When adsorbed H atom on the bare (100) surface of ZrN (adsorbate surface density 0.73 × 10¹⁸ m⁻²) is calculated with vdW-DF2, the shortest interfacial H-Zr bond, adsorbate H to substrate Zr is 1.94 Å.